Computed values

DFT (PBEsol) run on Sc2YAlP4 in Pmmm, at 5 GPa finished: cell parameter a = 3.676 Å, length of lattice vector b = 5.303 Å, c = 7.307 Å, density = 3.844 g/cc, average nearest-neighbour interatomic distance = 2.546 Å, average of the 6 shortest interatomic distances from the P site = 2.613 Å
rVV10 run on PbCdPF in P4/nmm, tetragonal finished: formation energy per atom = -0.88 eV per atom
DFT-LDA run on GeSiS4 in P-4m2 finished: me* = 0.39 m0
PET-OMAD-S (machine-learned potential) run on Sc5Ga2N7 in C2/m, monoclinic finished: formation energy per atom = -1.52 eV per atom
rev-vdW-DF2 run on TaMoS2Se2 in P-6m2, hexagonal, (0001) biaxial strain, ε = +2.4% finished: lowest zone-center optical phonon frequency (negative if imaginary) = 13.92 cm^-1
PET-MAD-S 1.6 (machine-learned potential) run on Li2Be2AsSb in P-6m2, hexagonal finished: cell volume per atom = 17.7 Å³/atom
DFT (PBE) run on La2Bi in I4/mmm, tetragonal, (001) biaxial strain, ε = +1.5% finished: DOS within ~0.2 eV of EF = 1.363 states/eV per atom
r2SCAN meta-GGA run on In2GaTe2Se in Immm, +3% uniaxial strain along [010], other dimensions held finished: computed band gap = 0.00 eV
DFT (PBE) run on TaNi2 in I4/mmm finished: lowest zone-center optical phonon frequency (negative if imaginary) = 169.0 cm^-1
DFT (PBE) run on Cs2TaNbO6 in Pmm2, orthorhombic, (001) biaxial strain, ε = -1.2% finished: E_strain = 3.256 meV atom⁻¹, average in-plane stress (tensile positive) = -2.218 GPa
vdW-DF-cx run on InGaSe2 in P4/mmm, tetragonal finished: lowest zone-center optical phonon frequency (negative if imaginary) = 50.18 cm^-1
rSCAN run on aphthitalite (K3NaS2O8) (remark: doubtful) finished: hole conductivity effective mass (directional harmonic mean) = 4.485 m0
PET-OMat-S+D3(BJ) (machine-learned potential) run on Al2O3 in R-3, rhombohedral, (0001) biaxial strain, ε = +0.8% finished: E_strain = 1.915 meV atom⁻¹, average in-plane stress (tensile positive) = 4.194 GPa
SevenNet-0 (machine-learned potential) run on IrCo2Si6 in P-3m1, trigonal finished: formation energy per atom = -0.47 eV per atom
DFT-LDA run on zinc-blende SnSi, (111) biaxial strain, ε = -3% finished: computed band gap = 0.21 eV
DFT (PBEsol) run on Rb4MoS4 in P-43m, cubic finished: largest atomic spin magnetic moment = 1.016 μB